First-principles data

Compound	Space group	Case	Functional	Remark	Mean electron effective mass [m_e]
monoclinic C₄H₃N₃	No. 7	-	r2SCAN+D3(BJ)	doubtful	3.43
monoclinic Ag₃Cd₂SbO₆	No. 12	-	r2SCAN-L	-	0.31
rhombohedral COSe	No. 160	+4.5% biaxial strain in the (10-10) plane	TASK	doubtful	3.59
rhombohedral Ac₂OH₄	No. 166	-	GGA-PBEsol	-	1.24
monoclinic Y₂SnTe₄	No. 8	at 2 GPa	HSE	-	0.33
pseudobrookite-type Ga₂TiO₅	-	-	r²SCAN	-	1.53
trigonal LaZrNbO₆	No. 163	-	GGA-PBEsol	doubtful	2.51
Zr3TiO8	P-43m	-	GGA-PBEsol	doubtful	2.52
rhombohedral CO₂	No. 167	-	r2SCAN+D3(BJ)	-	0.70
HfWO5	C2/m	+0.5% uniaxial strain along [001]	AM05	doubtful	1.29
triclinic MnC₁₈N₅H₁₆O₄	No. 2	-	HSE	-	2.42
rhombohedral Be₂Mg₃Se₂Te₃	No. 160	-	GGA-PBEsol	-	0.22
tetragonal NaAlSiSe₄	No. 82	-	r²SCAN	doubtful	1.49
orthorhombic Li₃Sc₃Pd₂PtSi₃	No. 44	-	GGA-PBEsol	-	1.08
C6H3Cl3	C2/c	-	r2SCAN+rVV10	-	3.35
Li7TaO6	R3	-	LMBJ	doubtful	5.11
rhombohedral SrOsF₆	No. 166	-	HSE	-	5.67
monoclinic C₇H₅Bi	No. 7	-	r2SCAN+D3(BJ)	-	0.82
triclinic Cs₂SnPbSe₆	No. 1	-1% biaxial strain in the (001) plane	r²SCAN	-	0.60
rhombohedral Se	No. 148	-	DFT-LDA	-	0.52
tetragonal Mg₂Ti₂Ir₂InAl	No. 115	-1% biaxial strain in the (001) plane	WC	doubtful	6.19
orthorhombic ScY₂GaN₄	No. 65	-	LAK	-	0.33
Li5RuO4	C2/m	-	GGA-PBEsol	doubtful: the gap is so narrow that the bands may be inverted	1.79
cubic BeTiIrGa	No. 216	-	GGA-PBEsol	doubtful	3.97
trigonal LaTaN₂O	No. 154	-	HSEsol	-	0.34
trigonal Bi₂SiN₂O₂	No. 164	on the lattice of Bi2CN2O2	SCAN	-	0.60
Ge₂Bi₂Se₅	-	two-dimensional structure, +1% biaxial strain in its plane	mTASK	doubtful: the cell may not be fully relaxed	0.14
orthorhombic SnO	No. 31	-0.5% biaxial strain in the (100) plane	r2SCAN+D3(BJ)	-	0.35
triclinic C₁₃H₁₂Cl₂N₂OZn	No. 2	at 2 GPa	r2SCAN+D3(BJ)	-	4.97
orthorhombic Sc₃AlIn₂F₁₄	No. 44	-	r²SCAN	-	4.06
rhombohedral BiAlO₃	No. 161	-	r²SCAN	-	0.38
monoclinic KRbCd₂Sb₂Cl₁₂	No. 5	on the lattice of KRbCd2Ir2Cl12	r²SCAN	-	1.76